According to RPBE, the (110) La4 Li1 Tl3 surface (Im-3m, no. 229) (remark: on the LiLa2Tl side of (110), next to La and Li) has a RPBE energy barrier for N2 dissociation from the molecularly adsorbed state of 0.76 eV and a final-state energy EFS for N2 dissociation (adjacent fragments, RPBE) of -3.76 eV.

At the RPBE level, the (010) Co2 Ga7 Mg3 surface (C2/c, no. 15) (remark: on (010), next to Co, Ga and Mg) shows a RPBE energy barrier for N2 dissociation from the molecularly adsorbed state of 2.22 eV, a RPBE energy barrier for dissociative chemisorption of N2(g) of 2.11 eV, a final-state energy EFS for N2 dissociation (adjacent fragments, RPBE) of 1.03 eV and a RPBE transition-state energy for N2 dissociation of 2.11 eV.